First-principles data

* Li4Au2GaP (space group Cm): DFT-PBEsol a 7.396 Å, b 4.283 Å, unit-cell parameter c 7.534 Å, mass per unit volume 7.693 g/cm³, average distance from each atom to its closest neighbor 2.581 Å, mean separation ⟨d⟩ between phosphorus and its 14 closest neighbors 2.801 Å
* Ag2CuSn (space group Pmm2), Ga substituting for Sn (site 1 of 2), 25% Ga: DFT-PBE a 4.646 Å, b 5.953 Å, unit-cell parameter c 5.047 Å, mean distance between the dopant and its 12 nearest neighbours 2.853 Å, relative variation of the volume per atom -2.595 %
* fluorite-type cobalt disilicide, $\mathrm{Al_{Co}}$ defect, substitution level 1/8: DFT-r2SCAN a 5.378 Å, mean distance between the dopant and its 8 nearest neighbours 2.496 Å, relative variation of the volume per atom 3.672 %
* spinel trigermanium tetranitride: DFT-PBEsol a 8.230 Å; vs measured: a = 8.213 Å (γ, spinel)
* Ge9Si7 (space group P3m1), P substituting for Si (site 6 of 7), 1 in 21: DFT-PBE a 3.975 Å, unit-cell parameter c 26.05 Å, mean distance between the dopant and its 4 nearest neighbours 2.412 Å, relative variation of the volume per atom 0.043 %
* Ta$_2$NbRu$_3$ (space group No. 123): DFT-PBEsol a 3.040 Å, unit-cell parameter c 10.12 Å, mass per unit volume 13.46 g/cm³, average distance from each atom to its closest neighbor 2.685 Å, shortest nearest-neighbor distance 2.636 Å
* GeSiO4 (space group C2): DFT-PBEsol a 8.913 Å, b 5.043 Å, unit-cell parameter c 8.423 Å, mass per unit volume 2.890 g/cm³, average distance from each atom to its closest neighbor 1.674 Å, β (conventional cell) 90.95 deg
* Zn$_2$SeTe (space group No. 156): DFT-PBE a 4.208 Å, unit-cell parameter c 6.912 Å
* Li$_2$MgMn$_3$O$_8$ (space group No. 166): DFT-PBE a 5.769 Å, unit-cell parameter c 14.66 Å
* Mg3P2 (space group Pn-3m), Se substituting for P, 12.5% Se: DFT-r2SCAN a 6.010 Å, mean distance between the dopant and its 6 nearest neighbours 2.755 Å, relative variation of the volume per atom 1.348 %
* Pt$_2$Pd$_2$GeSi$_3$ (space group No. 6), $\mathrm{Bi_{Si}}$ defect (site 3 of 3), doped with 16.7% bismuth, biaxially strained by -1.6% in the ordered crystal's own (001) plane: DFT-PBEsol a 5.510 Å, b 3.520 Å, unit-cell parameter c 6.666 Å, mean distance between the dopant and its 8 nearest neighbours 3.004 Å, relative variation of the volume per atom 8.892 %
* orthorhombic GeS (space group Pnma), Te substituting for S, 1 in 16: rev-vdW-DF2 a 10.70 Å, b 3.706 Å, unit-cell parameter c 4.349 Å, mean distance between the dopant and its 3 nearest neighbours 2.753 Å, relative variation of the volume per atom 2.789 %
* TaWSSe$_3$ (space group No. 156), $\mathrm{Cl_{S}}$ defect, substitution level 1/4: PBE+D3(BJ) a 3.318 Å, unit-cell parameter c 12.60 Å, mean distance between the dopant and its 3 nearest neighbours 2.566 Å, relative variation of the volume per atom 0.389 %
* NaLiAl$_2$O$_4$ (space group No. 12): DFT-PBEsol a 10.25 Å, b 2.847 Å, unit-cell parameter c 4.942 Å, mass per unit volume 3.447 g/cm³, average distance from each atom to its closest neighbor 1.991 Å, β (conventional cell) 98.92 deg
* AuS (gold monosulfide), (10$\bar{1}$0)-oriented film, with a thickness of about 10 Å: DFT-PBEsol a 3.838 Å, b 6.787 Å, average distance from each atom to its closest neighbor 2.365 Å, out-of-plane distance between the outermost atoms 8.029 Å
* ordered Hf₃TaTe₀.₅S₀.₅Se₇, 2D slab: DFT-PBE a 12.80 Å, b 14.78 Å, out-of-plane distance between the outermost atoms 3.563 Å
* Al$_2$SiO$_5$ (space group No. 58), $\mathrm{Ga_{Al}}$ defect (6-fold site), substitution level 1/8: DFT-r2SCAN a 7.799 Å, b 7.918 Å, unit-cell parameter c 5.593 Å, mean distance between the dopant and its 6 nearest neighbours 1.997 Å, relative variation of the volume per atom 1.156 %
* ScAlO$_3$ (scandium orthoaluminate) (space group No. 161), $\mathrm{Co_{Al}}$ defect, Co doping level: 25%: DFT-PBE a 5.113 Å, unit-cell parameter c 13.32 Å, mean distance between the dopant and its 6 nearest neighbours 1.958 Å, relative variation of the volume per atom 0.013 %
* 3R-molybdenum(IV) selenide (space group No. 160): r²SCAN+D3(BJ) a 3.305 Å, unit-cell parameter c 19.45 Å, mass per unit volume 6.871 g/cm³, average distance from each atom to its closest neighbor 2.526 Å, mean interlayer d-spacing 6.485 Å; vs measured: a = 3.296 Å (3R); MoSe2 (P63/mmc): density = 6.9 g/cm³
* LaSc$_2$RuO$_6$ (space group No. 146), $\mathrm{Zr_{Sc}}$ defect (site 2 of 2), Zr doping level: 25%: DFT-PBEsol a 5.475 Å, unit-cell parameter c 14.67 Å, mean distance between the dopant and its 6 nearest neighbours 2.105 Å, relative variation of the volume per atom 2.700 %
* WMoGe$_2$Si$_2$ (space group No. 38): DFT-PBE a 4.639 Å, b 4.647 Å, unit-cell parameter c 8.073 Å, mass per unit volume 9.184 g/cm³, average distance from each atom to its closest neighbor 2.646 Å, shortest nearest-neighbor distance 2.641 Å
* Na$_2$O (sodium monoxide) (space group No. 225): DFT-PBEsol a 5.529 Å, mass per unit volume 2.435 g/cm³, average distance from each atom to its closest neighbor 2.394 Å, mean separation ⟨d⟩ between sodium and its 4 closest neighbors 2.394 Å; vs measured: a = 5.56 Å (fcc, 298 K), density = 2.36 g/cm³
* HfZrN$_2$ (space group No. 129), $\mathrm{P_{N}}$ defect (next to 1 Hf and 5 Zr), substitution level 1/16: DFT-PBEsol a 3.234 Å, unit-cell parameter c 9.142 Å, mean distance between the dopant and its 6 nearest neighbours 2.411 Å, relative variation of the volume per atom 3.341 %
* hexagonal close-packed zinc metal: DFT-PBE a 2.625 Å, unit-cell parameter c 5.094 Å; vs measured: a = 2.66 Å (hex)